[RPBE on r²SCAN geometries] ZrB2 [P6/mmm, No. 191], cadmium in an interstitial position (remark: not checked against measurements; may not be converged with the cell's size; it pushes an atom of B off its site): heat of solution of Cd from bulk cadmium = 10.74 eV
[PBE0-D3(BJ)/SMD//B3LYP-D4] aqueous cleavage of the Si-P bond in Si(OH)3-PH2 (cluster model of phosphorus-doped silicon) by HF2⁻, plus 3 explicit H2O, etchant conc. 1 M, proceeding associatively (remark: this method missed its lab check): G(reactant complex) − G(separated reactants) at 25 °C = 8.0 kJ/mol, Gibbs free energy of the first transition state (Si-F bond formation) relative to the separated reactants at 25 °C = 52.6 kJ/mol, Gibbs energy change from the separated reactants to the first intermediate (adduct) at 25 °C = 35.7 kJ/mol, relative free energy of TS2 at 25 °C (Si-P cleavage, separated reactants taken as zero) = 44.5 kJ/mol, free energy of intermediate 2, with the bond cleaved and a new group on the centre, relative to the isolated reactants at 25 °C = 22.8 kJ/mol, relative Gibbs energy of the third transition state (hydrogen transfer, 25 °C, separated reactants = 0) = 25.6 kJ/mol
[LC-ωPBE-D3(BJ)/SMD//B3LYP-D4] cleavage of the Si–N bond of the silicon nitride cluster model Si(OH)3-NHSiH3 by HF in aqueous solution, plus 6 explicit H2O, etchant conc. 1 M, proceeding associatively (remark: this method missed its lab check; ωB97M-V's Si-N barriers are far below those from measured etch rates): overall free-energy barrier ΔG‡ (25 °C, largest climb from the reactants or any earlier minimum) = 53.3 kJ/mol, log10 of the pseudo-first-order Eyring rate constant per bond in s⁻¹ at 25 °C and 1 mol/L etchant = 3.5
[optB88-vdW//rev-vdW-DF2] F–H bond cleavage in adsorbed HF on Pt(111), leaving F* and H* (remark: not checked against measurements): reaction energy with each species adsorbed separately = 0.53 eV
[GGA-PBEsol] H/Si(110) (H-capped everywhere but the reacting site), band of the Si-H stretch of SiH bonded to three Si (2 modes per cell) beside the reacting site before the step BH3(g) → BH2* + H* (at two bonded surface atoms (bare Si and bare Si)), slab model with a cell area of 1.3 nm²: ⟨d⟩ of the stretching bonds = 1.510 Å
[r²SCAN on r²SCAN+rVV10 geometries] (101) face of alpha-cristobalite SiO2 carrying 4.9 hydroxyls per square nanometre as single silanols, surface O atom (bonded to Si, and to Sb of the adsorbate; 0.3 Å below the adsorbate-free surface's top heavy atom) beside the adsorbed product of the step O-Sb(OEt)2* + H2O → O-Sb(OH)(OEt)* + EtOH (earlier: Sb(OEt)3 binds at O-H and loses OEt as EtOH), surface coverage 0.61 nm⁻² (remark: the product may have lower forms; less sure, as electrons probably drifted into a level that the hole pulls down): Bader charge of O with the core hole (hole charge included) = -0.85 e
[r²SCAN] one H sitting in an O vacancy of amorphous In-Sn oxide having In:Sn = 5:1 (remark: a learned potential made the glass; not checked against measurements; in r2SCAN it would probably ionise first at some sites): inter-site standard deviation of the lowest single-step barrier, metal-bound H to hydroxyl, charge +1 = 0.38 eV
[DD-PBE0 on HSE06 geometries] cubic Y2O3 [Ia-3, No. 206], pair made of a substitutional germanium impurity at the yttrium site and a substitutional fluorine impurity at the oxygen site, charge -1, spin 1/2, on the Y site with 6 O at a mean 2.28 Å, about C1 symmetry, nucleus: Ge with 2 O at 1.89 to 1.92 Å, part of the defect and with the most spin (remark: the isotropic part lacks core polarization): a_iso(⁷³Ge) = -57.5 MHz, ⁷³Ge anisotropic hf coupling A_aniso (A∥ = A_iso + 2A_aniso) = -28.9 MHz
[BEEF-vdW on rescaled rev-vdW-DF2 geometries] subsurface B_i in NiSi2(111) (Si termination), B areal density 2.0 nm⁻², energetically preferred site in the top 2.58 Å of the solid (remark: the same calculation in rev-vdW-DF2 missed its lab check on pure metals; a host atom moved far off its site; metastable, as a structure with a displaced host atom lies lower): ΔE_abs for BH3(g) → B(abs) + 3/2 H2(g) (negative if exothermic) = 1.40 eV, energy relative to the B adatom = 0.42 eV
[r²SCAN+rVV10//rev-vdW-DF2] atomic H adsorbed on Ru(10-15) precovered with 17.7 Si per nm², 1.35 nm² cell (remark: the same calculation in rev-vdW-DF2 missed its lab check on clean surfaces; the surface itself rearranges; the layer rearranges into a lower form than its reference; the layer is metastable): ΔE_f (vs. H2(g)) = -0.77 eV, ΔE_ads relative to the clean surface (positive = weaker adsorption) = -0.02 eV
[HSE] wurtzite GaN [P63mc], Mn on Ga's site next to Sc on Ga's site, charge -1, spin 5/2, about Cs symmetry, nucleus: Mn with 4 N at 2.06 to 2.08 Å, part of the defect and with the most spin (remark: transition-metal guests' couplings missed their lab check; the orbital term is left out, and may be large): isotropic part of the manganese-55 hyperfine interaction = -107 MHz, ⁵⁵Mn anisotropic hyperfine coupling b (A∥ = a + 2b) = -0.37 MHz
[HSE] β-Si3N4, pair made of a substitutional carbon impurity at the silicon site and a substitutional aluminum impurity at the silicon site, most stable geometry for each charge state (remark: the pair may not be bound; not checked against measurements): relaxation volume at charge -2, Fermi level at the top of the valence band = 1.3 Å³, trace of the relaxation volume tensor for q = -2, E_F at the CBM = -3.2 Å³
[RPBE on r²SCAN geometries] RhAl [Pm-3m, No. 221], chromium diffusion by exchange with a vacancy, on the Al sublattice, in a pair with one Al vacancy (remark: the same calculation in r2SCAN missed its lab check): Q at fixed vacancy concentration = 2.73 eV
[r²SCAN+rVV10] hydroxylated anatase TiO2(001) with 4.7×10¹⁴ cm⁻² terminal OH groups, reaction OH* + H2O2 → OOH* + H2O (surface group's replacement), 1.28 nm² simulation cell: TS distance between the H and O atoms that become bonded = 1.35 Å, TS distance between the Ti and O atoms that become bonded = 2.13 Å, R(O-H) in the transition-state geometry, bond broken = 1.13 Å, R(Ti-O) in the transition-state geometry, bond broken = 2.26 Å, lower bound on the TS imaginary frequency = 474 cm^-1
[RPBE] Mo at the coincidence interface of Cu(111) with N-terminated WC-type TaN(0001), one solute atom per 0.66 nm², matched at 4:3 surface cells, rotated by 30°, TaN strained by -0.6% and -0.6% (remark: not checked against measurements; an idealized interface, with no sites tried inside the TaN; the two sides sheared, so it depends on the coverage): minimum segregation energy over all sites, relative to a substitutional site in bulk Cu (negative if bound) = -2.31 eV
[r²SCAN+rVV10] trivalent Si center back-bonded to two Si atoms and one O atom near the Si(001)/SiO2 interface, 1.2 Å into the Si from interface 1, total charge 0, reaction: Si• + HF → Si-F + H (remark: one path at one site in one model; not checked against measurements): ΔE(∞), reactants and products each at infinite separation = -0.39 eV
[r²SCAN+rVV10] bare monoclinic-phase HfO2 (001) substrate, Cl atom (bonded to Ti; one of 2 alike) of intact adsorbed TiCl4, surface coverage 0.95 nm⁻² (remark: the surface is metastable, as it has a lower form; at best metastable, as a reacted form is lower): d_Cl-Ti = 2.20 Å, vertical position with respect to the top non-H surface atom prior to adsorption = 2.7 Å
[PBEsol ΔSCF on HSE06 geometries] amorphous SiO2 with an amorphous Al2O3 overlayer, O atom (bonded to 3 Al at 1.74 to 1.85 Å; 4.5 Å from the defect's centre; 5.3 Å into the amorphous Al2O3 from the interface) at an O vacancy (charge 0; 3.7 Å into the amorphous Al2O3 from the interface) in a stack (remark: atoms' shifts narrowly missed their lab check; one small model of the interface): O 1s BE shift (reference: mean peak position inside the amorphous Al2O3, defect absent) = -0.17 eV, initial-state O 1s CLS vs. the mean line of the defect-free a-Al2O3 interior = -0.22 eV, final-state term in ΔE_B(O 1s), taking the interior mean of the defect-free amorphous Al2O3 as zero = 0.05 eV
[r²SCAN+rVV10] single Mg atom on freestanding monolayer 1H-MoSe2 with one Mo and three adjacent Se atoms removed from the upper face, as adsorbed, incident from above (remark: this method missed its lab check): height above the mid-plane of the sheet = 0.47 Å
[HSE] HfSiO4 [I41/amd], F on O's site next to N on O's site, charge -1, spin 1/2, about Cs symmetry, nucleus: Si with 1 N at 1.63 Å, 2 O at 1.65 Å and 1 Si at 2.64 Å, with the most spin (remark: this charge is never the stable one): N↑ − N↓ in the atom's Voronoi cell = 0.403 electrons, atomic s spin population ρ_s (PAW sphere) = 0.058 electrons, atomic p spin population ρ_p (PAW sphere) = 0.129 electrons, N_d↑ − N_d↓ in the atom's PAW sphere = 0.034 electrons
[r²SCAN] an O vacancy near the interface of Al2O3 on Al0.25Ga0.75N(0001), 3.1 Å into the amorphous Al2O3 from interface 1, the Ga face, (0001), of Al0.25Ga0.75N against Al2O3, at a site bonded to 3 Al, Fermi level at the VBM of Al0.25Ga0.75N, against O2 molecules (remark: one site in one model; not converged with the cell's size; a lower structure may be missing; not checked against measurements): E^f (q = +2) = 1.80 eV
[r²SCAN+rVV10 on r²SCAN geometries] Mo [Im-3m, No. 229], (100) cleavage through a layer of substitutional Te on Mo sites, Γ_Te = 2.52 nm⁻² (1 per 4 primitive 2D cells), cell charge q = 0, cleaved between atomic planes spaced by 1.58 Å (remark: not checked against measurements; r2SCAN probably overstates the clean faces' magnetism): ideal work of separation to form two relaxed surfaces = 6.01 J/m^2
[r²SCAN] rutile SnO2 [P42/mnm], Re on Sn's site, in its lowest form at each charge (remark: not checked against measurements): E(+2/+1) - E_VBM = 1.14 eV, ∂(ε(+2/+1) − E_VBM)/∂P = 4 meV/GPa, pressure derivative of the (+2/+1) level depth below the conduction-band minimum = 49 meV/GPa
[r²SCAN] monoclinic ZrO2, substitutional nitrogen impurity at the oxygen site, O site in a shell of 3 Zr, mean radius 2.09 Å, charge states +2 and +1 with net moments of 1 μB and 0 μB respectively, the +1 state being metastable (remark: it has rearranged away from the named sites; one charge is never the lowest (negative U); such values missed their lab check): Franck–Condon relaxation energy in charge state +2 after a vertical transition from charge state +1 = 1.53 eV, Huang-Rhys parameter for charge state +2, from the relaxed geometry of charge state +1 = 53, effective vibrational energy ħΩ of the charge +2 state along the +2/+1 configuration coordinate = 25 meV, Franck–Condon relaxation energy in charge state +1 after a vertical transition from charge state +2 = 1.24 eV, Huang-Rhys parameter for charge state +1, from the relaxed geometry of charge state +2 = 36, effective vibrational energy ħΩ of the charge +1 state along the +2/+1 configuration coordinate = 30 meV
[RPBE + harmonic transition-state theory on rescaled rev-vdW-DF2 geometries and vibrations] outward diffusion of S at the Al-terminated γ-TiAl(110) surface, indices of the four-atom cell, 1.5 S atoms/nm², from its most stable site 2.15 to 5 Å deep to that up to 2.15 Å deep (remark: not checked against measurements; metastable, as a structure with a displaced host atom lies lower): log10 k (k in s⁻¹) at 200 °C = -4.9, log10 k (k in s⁻¹) at 300 °C = -1.7, log10 k (k in s⁻¹) at 400 °C = 0.5
[DFT-LDA] bilayer of α-In2Se3-type Al2Se3 (fourfold side up) on α-In2Se3-type Al2Se3 (fourfold side down) in AbBcA BcAaB stacking, stacking order: bottom → top, anions: uppercase (remark: not checked against measurements): VBM relative to the vacuum level above = -4.782 eV, conduction band minimum relative to the top vacuum level = -3.374 eV
[HSE06 ΔSCF on r²SCAN+rVV10 geometries] (2×1)-reconstructed Ge(100) surface with each dimer atom capped by one Cl, C atom (in C8H24HfN4; bonded to 3 H and N; C-N 1.45 Å; one of 6 alike) of reacted Hf(NMe2)4 (turned into C8H24ClHfN4 (with Cl from the slab, on Ge)), surface coverage 0.78 nm⁻² (remark: not checked against measurements; other products may be lower): core-level C 1s binding-energy shift relative to C bonded to 3 H and N in gaseous Hf(NMe2)4, a mean over 8 such atoms = -0.20 eV
[B3LYP-D4/C-PCM] second intermediate in the aqueous cleavage of the Si-O bond of Si(OH)3-OAs(OH)2 (a cluster model of arsenic-doped oxide) by HF2⁻ with NH4⁺, 3 further explicit waters, etchant at 1 mol/L, its parts already together, associative path; at this point: adduct: Si-O bond distance (bond to the leaving group) = 1.830 Å, new Si–F bond length = 1.711 Å, angle subtended at the central atom by the added group and the leaving group = 179 °
[PBEsol (partly with r²SCAN force constants) + T-matrix and Boltzmann transport] wurtzite ZnO [P63mc, No. 186], substitutional platinum impurity at the zinc site, charge -1, 1 unpaired electron, Pt relaxed off-site, free carriers not scattering phonons, 1e20 cm⁻³ defects, average over directions (remark: the same calculation in r2SCAN missed its lab check on dopants that give free carriers; the defect's scattering is probably a little low; leaves out scattering by the defect's spin or reorientation): LTC at room temperature with the defect modelled solely by changes in interatomic force constants = 24.1 W m-1 K-1
[LAK on r²SCAN geometries] amorphous In-Ga-Zn oxide (In:Ga:Zn = 2:3:1), O atom (bonded to 1 In, 1 Ga and 1 Zn; 3.21 Å from the defect) at interstitial H (charge -1; as a hydroxyl; nearest metals Zn at 2.4 Å, Zn at 2.5 Å, In at 2.6 Å, Ga at 2.9 Å and Ga at 3.3 Å) (remark: such values missed their lab check; a learned potential made the glass; metals trap two of the electrons, and in HSE06 such forms are almost never as stable as charge +1; includes a lasting rearrangement of the glass): ¹⁷O QCC (C_Q) = 3.94 MHz
[r²SCAN+rVV10//rev-vdW-DF2] sublimation Ti2(C8H13O3)2(OiPr)6(s) → Ti2(C8H13O3)2(OiPr)6(g) (C8H13O3 has SMILES CC([O-])=CC(=O)OC(C)(C)C), hypothetical P-1 molecular crystal with 2 formula units in the primitive cell, packing taken from the Zr analog (remark: the same calculation in rev-vdW-DF2 missed its lab check on differences between like compounds): sublimation energy at 0 K without ZPE = 170.2 kJ/mol, heat of sublimation at 298 K (approximated as static energy − 2RT) = 165.3 kJ/mol
[r²SCAN ΔSCF on r²SCAN+rVV10 geometries] OH-terminated amorphous InGaZnO4 (6.9 OH nm⁻²), O atom (in a molecule with no bond to the surface; bonded to C; one of 6 alike) of intact adsorbed W(CO)6, surface coverage 0.86 nm⁻² (remark: its lab check passed, but had no case like this; one small patch, and a learned potential made the glass; the surface is metastable, as it has a lower form): binding energy E_b of the oxygen 1s level with respect to the vacuum level of the surface without adsorbates (calibrated to one measured line) = 538.66 eV, oxygen 1s core-electron binding energy shift (ΔCEBE) from the same level in the substrate = 4.11 eV, O 1s initial-state shift vs. the substrate line = 3.07 eV, final-state contribution to the O 1s core-level shift relative to the substrate peak = 1.04 eV